AMSET without the carriers' screening of phonons (r²SCAN's bands fitted to HSE06's, with spin-orbit coupling) gives triclinic NbSe₂Cl₂ (P1̄) an AMSET-calculated hole mobility μ_h at 600 K of 3 cm²/Vs, a maximum p-type power factor at 600 K from AMSET of 3.0 μW/(cm K²), a thermoelectric power from AMSET for 10¹⁹ holes/cm³ at 600 K of 508 μV/K, a ZT_max (p-type, T = 600 K, κ_ph assumed) of 0.17, a second-best-axis μ_p at 600 K computed with AMSET of 1 cm²/Vs and a hole POP scattering rate at 600 K (undoped crystal) of 229.2 per ps.
AMSET without the carriers' screening of phonons (r²SCAN's bands fitted to HSE06's, with spin-orbit coupling) predicts that wurtzite CdS has an AMSET-calculated hole mobility μ_h at 600 K of 5 cm²/Vs, a maximum p-type power factor at 600 K from AMSET of 12.1 μW/(cm K²), a thermoelectric power from AMSET for 10¹⁹ holes/cm³ at 600 K of 479 μV/K, a ZT_max (p-type, T = 600 K, κ_ph assumed) of 0.45, a second-best-axis μ_p at 600 K computed with AMSET of 6 cm²/Vs and a hole POP scattering rate at 600 K (undoped crystal) of 245.9 per ps.
AMSET without the carriers' screening of phonons (r²SCAN's bands fitted to HSE06's, with spin-orbit coupling) predicts that CdInAsS (R3m) has an AMSET-calculated hole mobility μ_h at 600 K of 50 cm²/Vs, a maximum p-type power factor at 600 K from AMSET of 10.3 μW/(cm K²), a thermoelectric power from AMSET for 10¹⁹ holes/cm³ at 600 K of 296 μV/K, a ZT_max (p-type, T = 600 K, κ_ph assumed) of 0.33, a second-best-axis μ_p at 600 K computed with AMSET of 73 cm²/Vs and a hole POP scattering rate at 600 K (undoped crystal) of 80.2 per ps.
AMSET without the carriers' screening of phonons (r²SCAN's bands fitted to HSE06's, with spin-orbit coupling) gives Ag2InGaS4 (I-4) an AMSET-calculated hole mobility μ_h at 600 K of 7 cm²/Vs, a maximum p-type power factor at 600 K from AMSET of 8.8 μW/(cm K²), a thermoelectric power from AMSET for 10¹⁹ holes/cm³ at 600 K of 466 μV/K, a ZT_max (p-type, T = 600 K, κ_ph assumed) of 0.39, a second-best-axis μ_p at 600 K computed with AMSET of 6 cm²/Vs and a hole POP scattering rate at 600 K (undoped crystal) of 189.8 per ps.